Compound & Symmetry & Case & Method & Average κL at 300 K (MLIP, BTE, one element's mass modified) [W/mK] & Lattice thermal conductivity along the most conductive direction at 300 K from the Boltzmann transport equation (machine-learned potential, atomic mass of one element changed) [W/mK] & Smallest eigenvalue of κ_lat (MLIP, phonon BTE, T = 300 K, one element's mass altered) [W/mK] & Ratio of maximum to minimum directional lattice thermal conductivity at 300 K from the Boltzmann transport equation with a machine learning potential and a modified atomic mass for one element & Average isotopically pure lattice thermal conductivity at 300 K (BTE, machine-learning potential, atomic mass of one element changed) [W/mK] & Phonon ⟨Γ/ω⟩ at 300 K (MLIP, BTE, modified mass for one element) [%] \\
\hline
Mg3P2O8 & P21/c & temperature: 300, mass of: Mg, mass: 55.9 & Boltzmann equation in PET-MAD, on a structure that the potential relaxed and DFT didn't, with Mg's mass set to 55.9 & 6.01 & 7.14 & 4.32 & 1.65 & 6.10 & 1.60 \\
Sn3Li3NaO8 & R-3m & temperature: 300, mass of: Na, mass: 6.9 & Boltzmann equation in PET-MAD, on a structure that the potential relaxed and DFT didn't, with Na's mass set to 6.9 & 2.76 & 2.98 & 2.31 & 1.29 & 2.78 & 7.13 \\
GaPO4 (gallium orthophosphate) & Cmcm & temperature: 300, mass of: Ga, mass: 49.4 & Boltzmann equation in PET-MAD, on a structure that the potential relaxed and DFT didn't, with Ga's mass set to 49.4 & 8.80 & 11.22 & 6.10 & 1.84 & 8.84 & 2.23 \\
In4Y2S9 & P-3c1 & temperature: 300, mass of: Y, mass: 121.8 & Boltzmann equation in PET-MAD, on a structure that the potential relaxed and DFT didn't, with Y's mass set to 121.8 & 2.79 & 3.29 & 2.55 & 1.29 & 2.86 & 3.16 \\